According to mBEEF, Ga2AgCaSi (space group Imm2) (same cell size and shape as CaCuGa2Si) has a density of states within about 0.2 eV of the Fermi level of 0.186 states/eV per atom. At the PET-OMat-S (machine-learned potential) level, ordered Si0.5Ge0.1Sn0.4 (space group I-4m2) (pressure: 4 GPa) shows a volume of 25 Å³ per atom. According to PBEsol+SOC, Mg3TaIr4 (space group P4/mmm) (remark: doubtful: it includes the strain energy of another functional's geometry) has a formation energy of -0.5 eV per atom. At the PBEsol level, CsPH2 (space group Imm2) shows a lowest optical phonon at the zone centre (negative if imaginary) of 77.91 cm⁻¹, a mean electronic relative permittivity of 3.286 and a long-wavelength refractive index (mean over directions) of 1.813.